Compound & Space group & System & Theory & Remark & Result \\
\hline
Ca-Y-Pt-In compound CaYPt4In2 & P-6m2, No. 187 & - & PET-OMat-S (machine-learned potential) & - & volume per atom 20.9 A^3/atom \\
Cd2SeTe & I-42d, No. 122 & - & HSE & without LO-TO splitting & highest optical phonon frequency at Γ 176 cm⁻¹ \\
Hf-Ru-Al compound HfRuAl2 & I-4m2, No. 119 & - & PET-MAD-S 1.6 (machine-learned potential) & - & largest normal-mode wavenumber at the simulation cell's Brillouin-zone center 348.0 cm⁻¹ \\
MgBeZnSe3 & P3m1 & - & r²SCAN & - & lowest optical phonon frequency at Γ (imaginary shown as negative) 48.53 cm⁻¹; mean high-frequency relative permittivity 5.342; long-wavelength refractive index n∞ averaged over polarisation directions 2.311; birefringence (ne − no) -0.017 \\
lanthanum yttrium oxide LaYO3 & P-3m1, No. 164 & uniaxial strain ε = +1% along [0001] & r²SCAN & - & lowest optical phonon frequency at Γ (imaginary shown as negative) 69.28 cm⁻¹; average κL at 300 K 3.032 W/mK; phonon thermal conductivity κph in the plane normal to c at 300 K 3.104 W/mK; c-axis component of the lattice thermal conductivity tensor at 300 K 2.889 W/mK; lattice thermal conductivity (κxx + κyy + κzz)/3 at 300 K with one isotope per element 3.033 W/mK \\
Cs2ThBr5I & I4mm, No. 107 & uniaxial strain ε = +1.6% along [100] & GGA-PBEsol & - & strain-induced change in total energy 0.384 meV per atom; axial stress under uniaxial loading (tensile positive) 0.185 GPa \\
zeta-V4C3 & - & - & r2SCAN+rVV10 & - & electronic density of states near the Fermi level (within about 0.2 eV) 0.465 states/eV per atom \\
strontium copper oxide SrCu2O2 & I41/amd, No. 141 & (001)-plane biaxial strain: +0.5% & GGA-PBEsol & - & lowest optical phonon frequency at Γ (imaginary shown as negative) 53.51 cm⁻¹; average κL at 300 K 2.111 W/mK; phonon thermal conductivity κph in the plane normal to c at 300 K 1.975 W/mK; c-axis component of the lattice thermal conductivity tensor at 300 K 2.383 W/mK; lattice thermal conductivity (κxx + κyy + κzz)/3 at 300 K with one isotope per element 2.118 W/mK \\